Calculated properties

1. ScMgGaAl₅ in P4/mmm: DFT (PBEsol) calculated density 3.34 g/cc, energy relative to competing phases 56 meV/atom, density of states at the Fermi energy 0.38 per eV per atom